- CaY2S4 (Pnma), Ca antisite on the Y site, Wyckoff 4c, x = 0.39, y = 0.25, z = 0.92, in the chemical potential limit that most favors the defect: r2SCAN with HSE06 band edges (remark: further charges may be stable) formation energy with Fermi level at valence band top (charge +1) 1.81 eV, formation energy with Fermi level at valence band top (charge 0) 1.34 eV, formation energy with Fermi level at valence band top (charge -1) 1.65 eV
- Ni5Si (Cmmm), (010) surface, ending in NiSi over 2 Ni: r2SCAN meta-GGA work function 4.6 eV